First-principles data

With r2SCAN, we obtain for ordered Cd0.5Hg0.5S (R3m) (on the lattice of MgHgS2) an average nearest-neighbor distance of 2.504 Å and a ⟨dNN⟩ (Cd site, 4-fold coordination) of 2.499 Å.